First-principles data

Within transition-state theory on optB88-vdW//r2SCAN+rVV10, Mo(CO)6 adsorbed on a full inhibitor layer of iodoethane (bound by EtI + H* → C2H5* + HI; 4.5 per nm²), less one molecule per cell, on a-Al$_{2}$O$_{3}$ slab with 7.2 surface OH per nm² (1.11 nm² cell, gas at 10 Pa) (remark: not checked against measurements; one patch of a glass that a learned potential made; the slab has a lower form; with estimated vibrations) is found to have a log10 θ$_{mol}$,eq (fractional, non-reactive) at 250 °C of -6.2.
Within transition-state theory on r2SCAN+rVV10, MoO2Cl2 adsorbed on a full inhibitor layer of 3-hexyne (bound by hexyne + H* → C6H11*; 2.5 per nm²) on a-HfO$_{2}$ slab with 6.7 surface OH per nm² (1.19 nm² cell, gas at 10 Pa) (remark: not checked against measurements; one patch of a glass that a learned potential made; with estimated vibrations) is found to have a log10 θ$_{mol}$,eq (fractional, non-reactive) at 400 °C of -10.1.
Within transition-state theory on r2SCAN+rVV10, MoOF4 adsorbed on a full inhibitor layer of bis(dimethylamino)dimethylsilane (bound by SiMe2(NMe2)2 → SiC4H12N* + C2H6N*; 1.3 per nm²), less one molecule per cell, on clean W(110) (1.48 nm² cell, gas at 10 Pa) (remark: not checked against measurements; with estimated vibrations) is found to have a log10 θ$_{mol}$,eq (fractional, non-reactive) at 400 °C of 0.0.
H2 adsorbed on amorphous Si$_{3}$N$_{4}$ surface with NH$_{2}$ and NH densities of 4.3 and 4.3 nm⁻², respectively, bearing Mo(cht)(CO)$_{2}$* formed from Mo(cht)(CO)$_{3}$ by CO elimination (1.16 nm² cell, gas at 10 Pa) was studied in transition-state theory on HSE06-D3(BJ)//r2SCAN+rVV10 (remark: not checked against measurements; one patch of a glass that a learned potential made; the slab has a lower form), where its log10 θ$_{mol}$,eq (fractional, non-reactive) at 250 °C equals -7.9.
Within transition-state theory on rev-vdW-DF2//r2SCAN+rVV10, triisobutylaluminium adsorbed on clean Mo(110) (1.54 nm² cell, gas at 10 Pa) (remark: this method missed its lab check on desorption) is found to have a log10 θ$_{mol}$,eq (fractional, non-reactive) at 250 °C of 0.0.
Within transition-state theory on optB88-vdW//r2SCAN+rVV10, isopropoxodimethylaluminium adsorbed on clean Ru(0001) (1.01 nm² cell, gas at 10 Pa) (remark: not checked against measurements) is found to have a log10 θ$_{mol}$,eq (fractional, non-reactive) at 250 °C of 0.0.
Tris(dimethylamino)silane adsorbed on clean Cu(111) (0.88 nm² cell, gas at 10 Pa) was studied in transition-state theory on optB88-vdW//r2SCAN+rVV10 (remark: not checked against measurements), where its log10 θ$_{mol}$,eq (fractional, non-reactive) at 250 °C equals -6.8.
Tricarbonyl(2,3-dimethylbutadiene)ruthenium adsorbed on a full inhibitor layer of trimethoxy(propyl)silane (bound by Si(nPr)(OMe)3 + H* → SiC5H13O2* + CH4O; 2.8 per nm²), less one molecule per cell, on amorphous SiO2 with 4.1 OH per nm² (1.45 nm² cell, gas at 10 Pa) was studied in transition-state theory on ωB97M-V//r2SCAN+rVV10 (remark: not checked against measurements; one patch of a glass that a learned potential made; the slab has a lower form; with estimated vibrations), where its log10 θ$_{mol}$,eq (fractional, non-reactive) at 250 °C equals -6.5.
Tricarbonyl(trimethylenemethane)ruthenium adsorbed on a full inhibitor layer of hexanethiol (bound by HexSH → C6H13S* + ½ H2; 5.6 per nm²), less one molecule per cell, on clean TiN(100) surface (1.78 nm² cell, gas at 10 Pa) was studied in transition-state theory on optB88-vdW//r2SCAN+rVV10 (remark: not checked against measurements; its electronic state is in doubt; with estimated vibrations), where its log10 θ$_{mol}$,eq (fractional, non-reactive) at 250 °C equals -7.1.
Tricarbonyl(1,3-cyclohexadiene)ruthenium adsorbed on Si(100)-(2×1), with one H on each dimer atom (1.18 nm² cell, gas at 10 Pa) was studied in transition-state theory on ωB97M-V//r2SCAN+rVV10 (remark: not checked against measurements), where its log10 θ$_{mol}$,eq (fractional, non-reactive) at 250 °C equals -9.0.
HfCl4 adsorbed on a full inhibitor layer of acetic acid (bound by AcOH + OH* → C2H3O2* + H2O; 4.1 per nm²), less one molecule per cell, on a-TiO$_{2}$ slab with 4.1 surface OH per nm² (1.46 nm² cell, gas at 10 Pa) was studied in transition-state theory on rev-vdW-DF2//r2SCAN+rVV10 (remark: not checked against measurements; one patch of a glass that a learned potential made; with estimated vibrations), where its log10 θ$_{mol}$,eq (fractional, non-reactive) at 250 °C equals -3.5.
Within transition-state theory on HSE06-D3(BJ)//r2SCAN+rVV10, tetrakis(ethylmethylamido)hafnium adsorbed on model native oxide of W: a-WO$_{3}$, 4.1 OH nm⁻² (1.46 nm² cell, gas at 10 Pa) (remark: not checked against measurements; one patch of a glass that a learned potential made) is found to have a log10 θ$_{mol}$,eq (fractional, non-reactive) at 250 °C of -1.9.